Calculated properties

[HSE06 on r²SCAN geometries] AlP (F-43m), Mg on Al's site at the P core of the 30° Shockley partial, Burgers vector 1/6⟨112⟩, line along ⟨110⟩, glide plane (111), core structure: glide set, with its core atoms paired along the line, one defect per 15.5 Å of line (remark: not checked against measurements): lowest-formation-energy charge state in the dislocation core, E_F at midgap = -1 e, stable q (bulk site, E_F − E_V = E_g/2) = -1 e, 0/-1 charge-state transition energy in the bulk crystal, away from the dislocation, referenced to the bulk valence band edge = 0.15 eV
[r²SCAN+rVV10] H2 adsorbed on α-cristobalite SiO2(101) with 4.9 F per nm², intact molecule, surface coverage 0.61 nm^-2: surface deformation energy = 0.00 eV, molecular deformation energy on adsorption = 0.00 eV, interaction energy of the deformed adsorbate and surface = -0.07 eV, E_ads,nl (nonlocal dispersion part of the adsorption energy) = -0.04 eV, change in zero-point energy upon adsorption = 0.04 eV, highest adsorbate harmonic frequency = 4409 cm-1